Calculated properties

| compound | space group | system | theory | result |
|---|---|---|---|---|
| monoclinic Mo2W3Ge2Si8 (1 1 0) surface | C2/m | 7.8 Å thick | r2SCAN | mean NN distance 2.503 Å; vertical distance between the film's topmost and bottommost nuclei 7.502 Å; shortest interatomic distance d_min 2.362 Å |
| tetragonal Zn4Rh5Mg (1 1 0) surface | P4/mmm | 6.4 Å thick | r2SCAN | mean NN distance 2.556 Å; vertical distance between the film's topmost and bottommost nuclei 4.547 Å; shortest interatomic distance d_min 2.486 Å |
| monoclinic ZrHf3S4Te4 | Pm | 2D sheet, 2-layer | r2SCAN+D3(BJ) | mean NN distance 2.644 Å; distance between the outermost atomic planes 10.52 Å; avg. interlayer spacing 6.553 Å |
| ReBe2 | - | thin film exposing the (10-10) face, approximately 11 Å thick, with Ga on the outermost Be sites | PBEsol | mean NN distance 2.273 Å; distance between the outermost atomic planes 11.05 Å; nearest-neighbor distance between a substituted site and the rest of the film 2.481 Å |